DFT results

We ran rev-vdW-DF2 on orthorhombic AlB2N3 (Fmm2, No. 42) (at 1 GPa) and found that its theoretical smallest direct gap is 2.226 eV. We ran DFT (PBEsol) on a 2D sheet of ordered W0.75Mo0.25S2 (+1% uniaxial strain in its plane, at right angles to a shortest lattice vector) and found that its theoretical smallest direct gap is 1.806 eV. We ran HSE06@PBE on Sb4SeTe5 (Cm) (remark: doubtful: the step to a band edge, which was taken from another method's bands, may not hold here) and found that its theoretical smallest direct gap is 0.379 eV. When orthorhombic Al3AsSb2 (Imm2, No. 44) is calculated with revPBE+D3(BJ), the theoretical smallest direct gap is 1.155 eV. We ran DFT (r2SCAN) on monoclinic HfGa4GeSi2O14 (Cm, No. 8) and found that its theoretical smallest direct gap is 3.594 eV. When a sheet of W2S3Se is calculated with GFN1-xTB (tight binding), the theoretical smallest direct gap is 2.141 eV. We ran HSE06@PBE on ZrGeO4 (I-4m2) and found that its theoretical smallest direct gap is 5.092 eV. When tetragonal SnTiBa2O6 (P4/mmm, No. 123) (+2% biaxial strain in the (001) plane) is calculated with PBEsol0, the theoretical smallest direct gap is 4.106 eV. When HfZr2TiO8 (I-42m) (+3% uniaxial strain along [100]) is calculated with GW (G0W0@PBE), the theoretical smallest direct gap is 5.311 eV. We ran B3LYP on trigonal LuYLa2O6 (P3m1, No. 156) (-2% biaxial strain in the (0001) plane) and found that its theoretical smallest direct gap is 5.559 eV. We ran DFT (LDA) on rock-salt lead monotelluride (Fm-3m, No. 225) and found that its theoretical smallest direct gap is 0.556 eV. In the lab, it shows a smallest direct gap of 0.32 eV (rocksalt, 300 K). We ran HSE06@PBE on Zn2SSe (P-4m2) (-1% biaxial strain in the (001) plane) and found that its theoretical smallest direct gap is 2.516 eV. When GaB3N2As2 (Pmm2) is calculated with PBE0@PBE, the theoretical smallest direct gap is 2.623 eV. When trigonal YLuO3 (P3m1, No. 156) is calculated with DFT (LDA), the theoretical smallest direct gap is 4.627 eV. We ran DFT (r2SCAN) on monoclinic YSc5N6 (C2/m, No. 12) (+3% uniaxial strain along [100]) and found that its theoretical smallest direct gap is 0.634 eV. When tetragonal ordered SnSr0.5Ca0.5Hf2O6 (I4/mmm, No. 139) is calculated with optB86b-vdW, the theoretical smallest direct gap is 3.290 eV.